Simulation summary

[r2SCAN+rVV10] hexagonal CsCeTe2 (space group #194): electron effective mass m* = 19.00 mₑ
[r²SCAN] tetragonal Ta2Ni9Zn (space group #123): worst-axis resistivity scaling figure of merit ρ_0 × λ = 75.9 ×10⁻¹⁶ Ω m²
[r²SCAN] orthorhombic MgRhPd14 (space group #38): Drude plasma frequency = 4.48 eV, root-mean-square Fermi velocity = 3.23 ×10⁵ m/s, product of electrical resistivity ρ and carrier mean free path λ = 10.2 ×10⁻¹⁶ Ω m², plasma frequency along the direction where it is lowest = 3.82 eV, plasma frequency along the direction where it is highest = 4.80 eV, electrical resistivity times electron mean free path (ρ·λ) for transport along the best axis = 8.95 ×10⁻¹⁶ Ω m²
[r2SCAN+rVV10] monoclinic TlMgAuSe2 (space group #13): thallium electric field gradient (V_zz) = 7.78 ×10²¹ V/m², quadrupole asymmetry parameter for thallium = 0.62, magnesium electric field gradient (V_zz) = 1.62 ×10²¹ V/m², quadrupole asymmetry parameter for magnesium = 0.07, unsigned quadrupole coupling constant (QCC) of Mg = 7.78 MHz, highest-frequency Mg NQR line = 2.33 MHz
[r²SCAN] orthorhombic Mn2FeAl (space group #47) (remark: metallic, and in good metals electrons carry most of the heat): ratio of bulk to shear moduli (K/G) = 1.52, longitudinal acoustic velocity = 5.48 km s⁻¹, transverse acoustic velocity = 3.25 km s⁻¹, average sound speed v_avg = 3.59 km s⁻¹, Θ_D = 452 K, glass limit of κ_lat = 1.2 W/mK
[r²SCAN] monoclinic MoRh2Pt4 (space group #12): intensity reflection coefficient at 450 nm = 73 %, intensity reflection coefficient at 550 nm = 75 %, intensity reflection coefficient at 633 nm = 75 %, intensity reflection coefficient at 650 nm = 75 %
[r2SCAN+rVV10] Cs4Al2S5 (space group P-1): d_NN(Al–S) = 2.21 Å, d_NN(Cs–S) = 3.28 Å
[r2SCAN+rVV10] rhombohedral Y8Si3Te4S (space group #166): mean Bader basin volume V_Bader of Y = 16.4 Å³, mean Bader basin volume V_Bader of Si = 34.8 Å³, mean Bader basin volume V_Bader of Te = 39.9 Å³, mean Bader basin volume V_Bader of S = 29.9 Å³
[r²SCAN] Fe4Co2GeSi (space group P-4m2): ε_1 at 633 nm = -3.5, dielectric loss factor ε″ at 633 nm wavelength = 34
[r²SCAN] Sc2PdGe2 (space group C2/m): E_form = -0.92 eV per atom
[r²SCAN] monoclinic Ba7Pt5 (space group #12): mean atomic volume = 35.5 Å³/atom
[r²SCAN] hexagonal CaZrAu2Ga2 (space group #187): calcium electric field gradient (V_zz) = -1.93 ×10²¹ V/m², quadrupole asymmetry parameter for calcium = 0.00, unsigned quadrupole coupling constant (QCC) of Ca = 1.90 MHz, highest-frequency Ca NQR line = 0.408 MHz, zirconium electric field gradient (V_zz) = 2.10 ×10²¹ V/m², quadrupole asymmetry parameter for zirconium = 0.00